Calculated properties

Formula & Space group & System & Theory & Remark & Result \\
\hline
beta-Ga2O3 & C2/m & C on O's site next to a vacancy of O, charge +1, spin 1/2, on the O site with 3 Ga at a mean 1.91 Å and the O site with 4 Ga at a mean 2.01 Å, about Cs symmetry, nucleus: Ga with 4 O at 1.84 to 1.88 Å, 3.17 Å from the atom with the most spin & DD-PBE0 on HSE06 geometries & this charge is never the stable one & ⁶⁹Ga quadrupole coupling constant 20.1 MHz; Voronoi atomic spin population ρ 0.003 electrons \\
reaction Ni(dmap)2* → Ni(dmap)* + dmap* on Ni/Si-terminated NiSi(111) & - & dmap: 1-dimethylamino-2-propoxide & rev-vdW-DF2 & this method puts whole depositions too far uphill & reaction energy relative to isolated adsorbed species, without coadsorbate interactions -3.31 eV \\
zinc-blende InP & F-43m & vacancy on P's site, charge +1, no free-carrier scattering & HSE06 (partly with r²SCAN force constants) + T-matrix and Boltzmann transport & the same calculation in r2SCAN missed its lab check on dopants that give free carriers; the defect's scattering is probably a little low; rough, as it's largely extrapolated to long waves; a lower structure may have been missed; this charge state may not be the stable one & lattice thermal conductivity κL (300 K, 1e21 defects/cm³) 5.52 W/m·K \\
I abstraction from adsorbed cyclo[C(CH2CH3)(SiI2)CHCHCHCH] giving adsorbed cyclo[C(CH2CH3)(SiI)CHCHCHCH] and adsorbed I on Ni-terminated δ-Ni2Si(100) (b < a < c setting) & - & - & rev-vdW-DF2 & this method missed its lab check & forward barrier Ea,fwd, referenced to the adsorbed reactant 0.18 eV \\
Ti substituting for Si at the (113) twin boundary in C54 TiSi2 & - & one antisite atom per 0.72 nm², with a the shortest axis and c the longest & r2SCAN & not checked against measurements; the fracture surfaces are metastable & Rice-Wang change in reversible work of separation per antisite atom (negative if embrittling), antisite atom at its energetically preferred site on either cleaved surface -0.42 eV; change in the ideal work of separation per unit area, antisite at its energetically preferred site on either fracture surface -0.09 J m⁻²; surface segregation energy of an antisite defect in bulk TiSi2, most stable site on either fracture surface, negative if bound -2.25 eV \\
the reactant complex of the gas-phase ligand exchange Al(CH3CH(CH3)O)(CH3)2 + SiH3N(CH3)2 → Al(N(CH3)2)(CH3)2 + SiH3OCH(CH3)2 & - & singlet & r²SCAN-D4//ωB97X-D3(BJ) & not checked against measurements & ΔH_298 with respect to the isolated reactants -108.0 kJ/mol \\
GaMe3 adsorbed on Mo(110), with half a layer of O in threefold hollows (2×1) & - & coverage 0.89 × 10¹⁴ cm⁻², molecular state & r²SCAN+rVV10 & at best metastable, as a reacted form is lower in r2SCAN+rVV10 & distortion energy of the surface on adsorption 0.40 eV; E_def(adsorbate) 1.03 eV; ΔE_int of the deformed adsorbate and slab -2.35 eV; adsorption energy contribution from nonlocal vdW correlation -0.54 eV \\
β-Si3N4 & - & (O_N + O_i) complex, charge -1, Cs symmetry, atom: the defect's O with the longer distance to its nearest Si, with 2 Si as neighbours & r2SCAN & the structure may be metastable in r2SCAN & single-atom spring constant k_max along the stiffest direction with all other atoms clamped 44.9 eV/Å²; on-site IFC (intermediate axis, other atoms fixed) 16.0 eV/Å²; self-force constant along the softest principal axis with the rest of the lattice frozen 7.74 eV/Å² \\
amorphous In-Zn oxide (In:Zn = 1:1) & - & Zn atom (bonded to 4 O; 3.73 Å from the defect) at an O vacancy holding one H (charge +1; as H on metal; the missing O was bonded to 2 In and 1 Zn; nearest metals Zn at 1.9 Å, In at 1.9 Å, In at 2.1 Å, Zn at 3.4 Å and Zn at 3.5 Å) & r2SCAN & such values missed their lab check; a learned potential made the glass & nuclear quadrupole coupling constant C_Q of ⁶⁷Zn -18.1 MHz; η (EFG) 0.46 \\
magnesium-doped ZrO2, antipolar orthorhombic phase (Pbca), 3.12% of cation sites doped, 1.56% of oxygen sites vacant as compensation & - & film constrained in plane to the (001) net of the polar phase, biaxially strained by -3%, own lowest-energy orientation, alloy modeled by one Zr31MgO63 SQS & PBEsol & not checked against measurements & calculated Eg (counting any defect levels) 3.7 eV \\
rock salt AlN with Zn on 4.17% of the cation sites and Ta on 2.08% of the cation sites & - & stress-free, one quasi-random Al45Zn2TaN48 cell & r²SCAN+rVV10 & - & effective number of nearest neighbors of Al 5.9; average length of bonds to Al 2.023 angstrom; effective number of nearest neighbors of Ta 6.0; average length of bonds to Ta 2.057 angstrom; effective number of nearest neighbors of Zn 6.0; average length of bonds to Zn 2.126 angstrom \\
amorphous In-Ga-Zn-O (In:Ga:Zn = 5:1:6) & - & In atom (neighbours O at 2.16, 2.17, 2.18, 2.20 and 2.31 Å; nearest metal Ga at 2.97 Å; 2.13 Å from the defect) at an O vacancy (charge +1; the missing O was bonded to 1 In, 1 Ga and 2 Zn; nearest metals Ga at 1.6 Å, In at 2.1 Å, Zn at 2.2 Å, Zn at 2.9 Å and Zn at 2.9 Å) & LAK on r²SCAN geometries & a learned potential made the glass; it may ionize in a larger cell; this form is never the stable one in HSE06 & local s spin magnetization inside the PAW sphere 0.045 electrons; on-site p spin magnetisation within the PAW radius 0.046 electrons; d spin density integrated over the atom's PAW sphere 0.011 electrons \\
gaseous MoMeCl5 & - & name: pentachloro(methyl)molybdenum & PBE0-D3(BJ)//ωB97X-D3(BJ) & not checked against measurements & vertical ionization energy 9.69 eV; IP_ad (cation rearranges during geometry optimization) 6.75 eV; VEA 3.90 eV; EA (adiabatic) 4.19 eV; vertical electron detachment energy of the anion 4.31 eV \\
SiN adspecies on the Si termination of NbSi2(10-12) & - & - & rev-vdW-DF2 & this method missed its lab check & formation energy referenced to gas-phase NH3, SiH4 and H2 -1.17 eV \\
NH2-terminated α-cristobalite SiO2(101) (4.9 NH2/nm²) & - & band of the antisymmetric N-H stretch of weakly hydrogen-bonded NH2 bonded to Si (7 modes per cell) at the reacting site before the step N-H* + HfCl4 → N-HfCl3* + HCl, A_cell = 1.6 nm² & rev-vdW-DF2 & one of several forms of this termination & average length of the stretching bonds 1.020 angstrom \\
Si(100)-(2×1) slab fully H-capped at the dimers, one H per dimer atom & - & etch step (*Si)2(*SiH)SiF + HCl(g) → (*Si)2SiClF + *SiH2 (HCl breaking the Si-Si dimer bond), A = 1.18 nm² per surface cell & rev-vdW-DF2//r²SCAN+rVV10 & r2SCAN+rVV10 missed its lab check on barriers & ΔE‡ relative to the adsorbed state 1.24 eV; ETS − E_separated reactants 1.03 eV; activation energy of the reverse reaction 2.05 eV; overall barrier (largest rise from any state to a later one) 1.24 eV \\
V_O at the 180° (010) DW in polar o-phase HfO2 (Pca2_1) & - & same tetragonal distortion in both domains, no polar-layer offset, q = +2, defect at nonpolar parent coordinates (0.25, 0.75, 0.25), 3-coordinate O site, 106 Å² of DW per defect, DW motion without O leaving its cation tetrahedron & r²SCAN+rVV10 & not checked against measurements & barrier to domain-wall motion in the defect-free reference, same wall area 0.523 eV \\
regular Si-O bond near the a-SiO2/a-InGaZnO4 interface & - & 0.1 Å into the amorphous InGaZnO4 from interface 2, total charge 0, reaction: Si-O + H2O → Si-OH + H-O & HISS + transition-state theory with a kT/h prefactor & one path at one site in one model; not checked against measurements & log10(kf/s⁻¹) with zero-point energy correction at 125 °C -6.5; log10(kf/s⁻¹) with zero-point energy correction at 400 °C 1.6 \\
amorphous-phase InGaZnO4 & - & O atom (bonded to 1 In, 2 Ga and 1 Zn; 3.46 Å from the defect) at interstitial H (charge +1; as a hydroxyl; nearest metals Ga at 2.6 Å, In at 2.6 Å, Zn at 2.6 Å, Zn at 2.9 Å and Ga at 3.2 Å) & HSE06 on r²SCAN geometries & such values missed their lab check; a learned potential made the glass; includes a lasting rearrangement of the glass; the sign means little, as η is near 1 & ¹⁷O NMR quadrupolar coupling parameter C_Q -3.20 MHz \\
the Σ21 (4-21)[11-2] symmetric tilt grain boundary in diamond-cubic C & - & - & r2SCAN & not checked against measurements & work of separation 5.89 J m⁻² \\
CsCl-type RuAl(110) under a thin melt-quenched Si3N4 layer & - & layer of 49 atoms per nm², mean of 2 samples, 101 Å² surface cell & r2SCAN & a learned potential made the layer & mean Al-N nearest-neighbour distance for bonds between added atoms and the substrate 1.94 angstrom; mean Al-Si nearest-neighbour distance for bonds between added atoms and the substrate 2.71 angstrom; mean Ru-N nearest-neighbour distance for bonds between added atoms and the substrate 2.22 angstrom; mean Ru-Si nearest-neighbour distance for bonds between added atoms and the substrate 2.51 angstrom \\
second intermediate in the aqueous cleavage of the Si-Ge bond of SiH(SiH3)2-GeH3 (a cluster model of SiGe) by water & - & 3 further explicit waters, in pure water, direct path with no adduct; at this point: with the bond broken and a new group on the center & ωB97M-V/SMD//B3LYP-D4 & - & charge of the central Si in Knizia's intrinsic atomic orbital scheme 0.66 e; IAO charge on the leaving Ge -0.33 e; new-bond Si–O Wiberg index 0.72 \\
adlayer of CoCp on Co(0001) & - & lateral cell area: 0.85 nm² & RPBE//rev-vdW-DF2 & not checked against measurements & E_f per adsorbate at 1.2 nm⁻² (average, referenced to Co(s), CH4(g) and H2(g)) 6.48 eV; E_f per adsorbate at 3.5 nm⁻² (average, referenced to Co(s), CH4(g) and H2(g)) 6.97 eV; E_f per adsorbate at 4.7 nm⁻² (average, referenced to Co(s), CH4(g) and H2(g)) 7.64 eV \\
the transition state of the gas-phase ligand exchange TaCl5 + Al(C2H5)3 → Ta(C2H5)Cl4 + Al(C2H5)2Cl & - & singlet path, step 2 of 2 & ωB97X-D3(BJ) & - & Ta-Cl bond length (bond that breaks during the reaction) 2.70 angstrom; tantalum-chlorine bond order from Mayer analysis for the bond that the reaction breaks 0.41; Al-C bond length (bond that breaks during the reaction) 2.86 angstrom; aluminum-carbon bond order from Mayer analysis for the bond that the reaction breaks 0.11; Ta–C separation for the bond created by the reaction 2.21 angstrom; Mayer bond order of the new Ta–C bond made by the reaction 0.97 \\
amorphous In-Ga oxide (In:Ga = 1:5) & - & O atom (bonded to 1 In and 2 Ga; 3.04 Å from the defect) at an O vacancy (charge +2; the missing O was bonded to 3 Ga; nearest metals Ga at 2.1 Å, Ga at 2.6 Å, Ga at 2.7 Å, Ga at 3.1 Å and Ga at 3.4 Å) & LAK on r²SCAN geometries & such values missed their lab check; a learned potential made the glass; includes a lasting rearrangement of the glass & ¹⁷O NMR quadrupolar coupling parameter C_Q 4.10 MHz \\
the gas-phase dissociative ionization e⁻ + CoCl(tmeda) → Co(tmeda) + Cl⁺ + 2 e⁻ & - & tmeda: tetramethylethylenediamine & ωB97M-V//ωB97X-D3(BJ) & not checked against measurements; a ground state's spin is unsure & 0 K thermochemical threshold energy 18.20 eV \\
clean (100)-oriented TiN surface & - & surface Ti atom (bonded to 5 N and H, and to C of the adsorbate; 0.1 Å below the adsorbate-free surface's top heavy atom) beside intact adsorbed GaEt3, adsorbate coverage of 0.86 per nm² & RPBE ΔSCF on r²SCAN+rVV10 geometries & its lab check passed, but had no case like this & Ti 2p3/2 CLS relative to the substrate component 0.06 eV \\
Cl at the Σ11 STGB (boundary plane (332), tilt axis [1-10]) in fcc Cu & - & 0.83 at/nm² of solute & RPBE & the same calculation in r2SCAN missed its lab check & minimum segregation energy over all sites, relative to the most stable bulk Cu site (negative if bound) -0.82 eV \\
amorphous In-Ga-Zn-O (In:Ga:Zn = 1:3:2) & - & 13 non-hydroxyl O atoms (those within 4 Å of the defect) at interstitial H (charge +1; as a hydroxyl; nearest metals Ga at 2.4 Å, In at 2.7 Å, In at 2.7 Å, Ga at 3.0 Å and Zn at 3.3 Å) & r2SCAN & not checked against measurements; a learned potential made the glass; without the cell's charged background, about 0.2 eV higher per unit of positive charge & average initial-state O 1s BE shift vs. the same atoms in the defect-free cell 0.21 eV \\
wurtzite Al0.67Sc0.33N with Y on 12.5% of the cation sites & - & stress-free, one quasi-random Al26Sc16Y6N48 cell, uniform polarization reversal through the layered hexagonal structure & r²SCAN+rVV10 & - & switched charge density along c divided by two (Ps) 94.3 μC/cm2; mean anion displacement between the two polarization states, relative to the cations 0.945 angstrom; effective charge per anion over the polarisation reversal path -3.06 e \\
amorphous In-Ga-Zn oxide (In:Ga:Zn = 3:1:1) & - & O atom (bonded to 2 In and 1 Ga; 2.97 Å from the defect) at an O vacancy holding two H (charge +2; as one H on metal and a hydroxyl; the missing O was bonded to 1 In and 3 Zn; nearest metals In at 2.0 Å, Zn at 2.1 Å, Zn at 2.3 Å, Zn at 2.8 Å and Zn at 3.1 Å) & LAK on r²SCAN geometries & such values missed their lab check; a learned potential made the glass & ¹⁷O NMR quadrupolar coupling parameter C_Q 2.96 MHz \\
the gas-phase dissociative electron attachment e⁻ + P2H4 → PH2PH + H⁻ & - & parent molecule: diphosphane & B2GP-PLYP-D3(BJ)//ωB97X-D3(BJ) & not checked against measurements & 0 K thermochemical threshold energy 2.72 eV \\